Ca3CuIn3Si2 (space group P-62m), (10-10) surface, 12.5 Å film; DFT-r2SCAN; average nearest-neighbor distance ⟨dNN⟩ 2.832 Å; distance between the top and bottom atomic planes of the slab 11.38 Å; shortest interatomic contact 2.697 Å
SrCd2PbTe4 (strontium cadmium lead telluride) (space group P2/m, No. 10); HSEsol; calculated electronic band gap 0.33 eV
ordered Cd0.4Hg0.6S0.6Se0.4 (space group Imm2, No. 44); DFT-PBEsol; bulk elastic modulus 57 GPa
quadruple perovskite CaCu3Mn4O12; DFT-r2SCAN (remark: doubtful: the moment doesn't fit the electron count, so bands are partly filled on this k-mesh); calculated largest Eg near the Fermi energy 0.530 eV
TaWSi4 (space group C2/m), neutral Ta vacancy, 36-atom cell, from the pure elements; DFT-r2SCAN; ΔEf 4.50 eV
GaSeS (space group P1, No. 1), neutral gallium vacancy (V_Ga) (next to 2 S and 2 Se), 36-atom cell, from the pure elements; DFT-PBEsol; ΔEf 2.29 eV
Cs2PdH4 (cesium palladium hydride) (space group P42/mnm, No. 136); DFT-HSE06; calculated largest Eg near the Fermi energy 4.173 eV; calculated occupied-unoccupied gap 4.173 eV
GeSe2 (space group I-42d, No. 122), substitutional cobalt impurity at the germanium site (Co_Ge), 1 in 10; r2SCAN+rVV10; substitutional energy 1.39 eV